DFT results

## amorphous GaZnO_x (Ga/Zn = 1/5), O atom (neighbours Zn at 1.88 Å (which has 3 O), Ga at 1.94 Å (4 O), Zn at 2.13 Å (5 O), Zn at 2.15 Å (4 O); 2.12 Å from the defect) at an O vacancy (charge +2; the missing O was bonded to 4 Zn; nearest metals Zn at 1.9 Å, Zn at 2.0 Å, Zn at 2.3 Å, Zn at 2.4 Å and Ga at 2.9 Å), broadened by 1 eV, energy scale aligned to the experimental peak of ZnO
r2SCAN with a full core hole results
remark: such values missed their lab check; a learned potential made the glass
oxygen K-edge photoabsorption onset (defined by σ reaching 0.25 Mb): 532.13 eV
intensity-weighted mean energy of the O K-edge absorption (528–548 eV): 538.44 eV
O K-edge NEXAFS peak position (1st of 2): 535.7 eV
energy of the 2nd of 2 maxima in the oxygen K-edge X-ray absorption spectrum: 542.2 eV

## a shorted capacitor of polar (Pca21) Hf0.5Zr0.5O2 (001) between O-ended IrO2(100) electrodes, 8 cation planes thick, ordered alloy, rutile IrO2 strained to fit the film, abrupt single-domain model, polarization counted from cubic fluorite, with 1/2 O removed for each outermost cation at its top interface, polarized away from the top interface, at the interface that the polarization points toward
r2SCAN+rVV10 results
remark: not checked against measurements; the film reconstructed here
2D density of O(film)···Ir(electrode) close contacts: 7.6 per nm²
shortest contact distance between film O and electrode Ir atoms: 1.91 Å
average O(film)–Ir(electrode) bond length: 2.03 Å
2D density of Hf(film)···O(electrode) close contacts: 5.0 per nm²
shortest contact distance between film Hf and electrode O atoms: 2.02 Å
average Hf(film)–O(electrode) bond length: 2.11 Å

## fluorinated wurtzite ZnO(10-10), with 11.9 F per nm², ligand transfer F* + SiBr(CH3)3 → Br* + SiF(CH3)3, which hands Br to a top Zn atom (originally bonded to 4 F and 1 O), 1.34 nm² cell
r2SCAN+rVV10 results
remark: not checked against measurements; the surface is metastable, as it has a lower form
ΔE of the deepest bound state found vs. the separated reactants: -2.02 eV
E(separated products) − E(most strongly bound state found): 0.83 eV

## wurtzite AlN co-doped with Mg (16.7% of cation sites) and Sn (16.7% of cation sites), zero stress, single Al$_{32}$Mg$_8$Sn$_8$N$_{48}$ SQS, homogeneous polarization switching via the nonpolar h-BN-like phase
DFT (PBEsol) results
remark: the same calculation in r2SCAN+rVV10 missed its lab check; real films switch at far lower fields
E$_c$ (intrinsic, max. path slope, forward): 24.3 MV/cm
backward-switching intrinsic E$_c$, from the steepest gradient of the energy–polarization path: 23.2 MV/cm

## amorphous InZnO_x (In/Zn = 1/1), O atom (bonded to 4 Zn; 2.72 Å from the defect) at interstitial H (charge -1; as H on metal; nearest metals Zn at 1.6 Å, In at 1.9 Å, Zn at 2.2 Å, In at 3.2 Å and In at 3.2 Å)
HSE06 on r2SCAN geometries results
remark: such values missed their lab check; a learned potential made the glass; usually not the lowest form at this charge
NQCC C_Q for ¹⁷O: 2.86 MHz

## 4H-silicon carbide, F$_\text{C}$-Mg$_\text{Si}$ complex, 4H polytype, charge 0, spin 1/2, on the hexagonal site of C and the quasi-cubic site of Si, about C1 symmetry, nucleus: C with 4 Si at 1.85 to 1.90 Å, 1.85 Å from the atom with the most spin
r2SCAN on HSE06 geometries results
remark: this charge is never the stable one
spin density integrated over the atom's Voronoi cell: 0.048 electrons

## amorphous SiO$_2$ bearing 4.1 OH groups per square nanometer, F atom (bonded to Si of the surface) of adsorbed atomic F, at a coverage of 0.69/nm²
r2SCAN+rVV10 results
remark: one small patch, and a learned potential made the glass; the surface is metastable, as it has a lower form; a bond of the surface opens
F(adsorbate)-Si(surface) bond distance: 1.59 Å
height above the topmost non-hydrogen atom of the adsorbate-free surface: 0.4 Å

## outward Si diffusion at the Al-terminated (110) surface of γ-TiAl, indices of the four-atom cell, 1.5 Si atoms/nm², from its most stable site up to 2.15 Å deep to that on the surface
BEEF-vdW on rescaled rev-vdW-DF2 geometries results
remark: not checked against measurements; a whole plane shifted sideways, so it may depend on the slab's size; metastable, as a structure with a displaced host atom lies over 1 eV lower; a lower route may have been missed; the saddle leads to a state with a displaced host atom; not the effective barrier, as the route passes a lower minimum that would trap the atom
saddle-point energy relative to the initial site, ZPE not included: 0.00 eV

## otherwise uncovered (110) surface of InAs, reaction AsH2* + H* → AsH* + H2(g) (elimination from an adsorbed fragment; the group's H leaves with the other site's H, and its As atom bonds to that site) at two bonded surface atoms (In-AsH2 and As-H), periodic surface cell, 1.57 nm²
r2SCAN+rVV10 results
remark: not checked against measurements; the surface rearranged as it relaxed
reaction energy to the separated products: 0.61 eV
energy change of reaction up to the adsorbed products: 0.54 eV
E$_{des}$ (product): 0.07 eV

## reaction Ni(Cp)* → Ni(cyclo[CCHCHCHCH])* + H* on Si-terminated NiSi2(111) precovered with 15.6 Ni per nm², cell cross-section 1.15 nm^2
RPBE//rev-vdW-DF2 results
remark: this method puts whole depositions too far uphill
reaction energy relative to isolated adsorbed species, without coadsorbate interactions: 1.12 eV

## SiF$_4$ adsorbed on an amorphous HfO$_2$ surface carrying 6.7 F per nm², molecular adsorbate, areal density 0.84 nm⁻²
ωB97M-V//r2SCAN+rVV10 results
remark: not checked against measurements; one small patch, and a learned potential made the glass; the surface is metastable, as it has a lower form; a bond of the surface opens
E$_{ads}$ (negative for stable adsorption): -1.09 eV

## amorphous InGaZnO$_4$ network, reaction Zn-O + CH3OH → Zn-OCH3 + H-O of one molecule with one Zn-O bond, single representative site, bond length 1.99 Å, nearest neighbors 5 O for the attacked Zn and 3 Zn and 1 Ga for the leaving O, whose other bonds lie at 101°, 105° and 132° to the breaking bond
rev-vdW-DF2 on r2SCAN+rVV10 geometries results
remark: the same calculation in r2SCAN+rVV10 missed its lab check on reaction energies; a learned potential made the glass; other bonds change too; the search is unsure in glasses with a metal
ΔE$_{rxn}$ (vs. free molecule + empty glass, negative = favourable): 2.77 eV

## In-Ga-Zn oxide (amorphous, 1:3:6 metal atomic ratio), H atom (neighbours Ga at 1.58 Å (which has 3 O), Ga at 1.96 Å (4 O); nearest O at 2.42 and 2.56 Å) at interstitial H (charge -1; as H on metal; nearest metals Ga at 1.6 Å, Ga at 2.0 Å, Ga at 2.9 Å, In at 3.0 Å and Zn at 3.3 Å)
HSE06 on r2SCAN geometries results
remark: such values missed their lab check, which had only other elements; a learned potential made the glass; usually not the lowest form at this charge
²H quadrupole coupling C_Q (eQV_zz/h): 0.070 MHz
asymmetry parameter of the nuclear quadrupole interaction: 0.36

## inward diffusion of H at the stepped Rh(211) surface, the most weakly bound atom of an adsorbed layer of 15.5 H atoms/nm² (11 per cell), with the others left on the surface, from its most stable site on the surface to that up to 2.15 Å deep, no tunneling
BEEF-vdW + harmonic transition-state theory on rescaled rev-vdW-DF2 geometries and vibrations results
remark: not checked against measurements
log₁₀(k/s⁻¹) at 200 °C: 5.8
log₁₀(k/s⁻¹) at 300 °C: 7.1
log₁₀(k/s⁻¹) at 400 °C: 8.0

## clean (1$\bar{1}$02) facet of α-phase Al$_2$O$_3$, ordered monolayer of the carboxylic acid C5H10O2 (R-COOH → RCOO* + H*, R = butyl, H* on a surface anion), 2.74 × 10¹⁴ molecules/cm², 2 per cell
r2SCAN+rVV10 on rev-vdW-DF2 geometries results
remark: not checked against measurements
energy change per molecule on reaction of the gas with the uncoated surface (negative if energy is released): -3.46 eV

## CH$_2$CH* → CH$_2$C* + H* step on the (101) face of Al/Cu-terminated θ-CuAl$_2$
harmonic transition-state theory on rev-vdW-DF2 results
remark: this method missed its lab check on barriers; the surface itself rearranges
200 °C forward rate constant, log10(k/s⁻¹): -1.9
300 °C forward rate constant, log10(k/s⁻¹): 0.7
400 °C forward rate constant, log10(k/s⁻¹): 2.6
log10(k$_{rev}$/s⁻¹) at 300 °C, per site at unit coverages: 4.4

## HCOOH adsorbed on the Mo(110) surface precovered with 2.7 × 10^14 N(CH$_3$)$_2$/cm², cell cross-section 1.12 nm^2
rev-vdW-DF2 results
Bader charge on the adsorbate (net): -1.03 e
adsorption-induced work function change: -0.16 eV
harmonic ν$_{max}$ of the adsorbate: 3486 1/cm

## reaction Ti(CH$_3$)Cl$_3$* + Al* → Ti(CH$_3$)Cl$_2$* + AlCl* on Al-terminated Al$_3$Ti(110) precovered with 17.1 Al per nm², cell cross-section 1.4 nm^2
r2SCAN+rVV10//rev-vdW-DF2 results
remark: the same calculation in rev-vdW-DF2 missed its lab check on clean surfaces' barriers; the surface itself rearranges; the layer rearranges into a higher form than its reference, and a lower one may exist; the program warned about an electronic state; the barrier may be too low, as DFT didn't follow the whole path; DFT didn't follow the whole path; the top lies below the separated reactants or products
activation barrier from reactants adsorbed at infinite separation: -0.07 eV

## a-La$_2$O$_3$/a-SiO$_2$ interface with a nearby oxygen vacancy, 4.0 Å deep in the a-La$_2$O$_3$ layer measured from interface 2, bonded to 4 La
DFT (r2SCAN) results
remark: one site in one model; not converged with the cell's size; the same calculation in HSE06 missed its lab check
effective electron correlation energy, U_eff, of the defect in charge state 0: 0.30 eV

## Si(100)-(2×1), with one H on each dimer atom, etch step (*Si)2(*SiH)Si• + CH3F(g) → (*Si)2(*SiH)SiF + CH3(g) (the dangling bond taking F from CH3F), 1.18 nm² cell
HSE06-D3(BJ)//r2SCAN+rVV10 results
remark: its k-points omit Γ, so the gap may be too wide
calculated energy gap E$_g$ of the thin slab with its surface states prior to the reaction: 1.47 eV
slab HOMO energy vs. vacuum before the reaction step: -5.29 eV
slab LUMO energy vs. vacuum before the reaction step: -3.82 eV
calculated E$_{gap}$ (thin slab, incl. surface states, TS): 0.55 eV
calculated thin-slab band gap including surface states after the reaction step and removal of any gaseous product: 2.09 eV
highest occupied eigenvalue of the reacted slab, referenced to the vacuum level, with no gas-phase products present: -5.70 eV

## [SbF$_4$(OH)]2- (solvent: water), distorted square-based pyramid, 2S+1 = 1
ωB97M-V/SMD//B3LYP-D4 with no outer waters results
lowest Sb–F WBI: 0.36
Sb–F Wiberg bond index (highest value): 0.38
WBI of the Sb–O(hydroxide) bond: 0.64

## a 5-atom Mn cluster on bare β-Si3N4(0001), lowest form found, unreacted with the surface
rev-vdW-DF2 results
remark: the same calculation in r2SCAN+rVV10 missed its lab check; the surface is metastable, as it has a lower form
per-atom dissociation energy of the supported cluster into isolated adatoms: -0.44 eV
mean adsorption energy per atom relative to free atoms (positive = exothermic): 3.81 eV
fragmentation energy, N → 3 + 2 atoms, both fragments adsorbed: -0.15 eV

## interfacial In dangling bond backed by two P and one O, with F added, in HfO$_2$ on In-terminated InP(001), depth 1.0 Å in InP from interface 2, between its lower cation-terminated (001) face and HfO$_2$
HISS results
remark: one site in one model; a lower structure may be missing; the passivant doesn't stay bonded at the defect; the defect moves or rebonds away from this site; its depth differs with its charge; the same calculation in HSE06 missed its lab check
ε(+2/0) − E$_{VBM}$, InP: 1.00 eV

## S monomer on Ta(110)
transition-state theory on r2SCAN+rVV10 results
remark: this method missed its lab check on barriers
hop frequency per pathway in the easiest direction at 25 °C: 2.8 s⁻¹
hop frequency per pathway in the easiest direction at 100 °C: 740 s⁻¹
hop frequency per pathway in the easiest direction at 250 °C: 440000 s⁻¹
hop frequency per pathway in the easiest direction at 400 °C: 1.5e+07 s⁻¹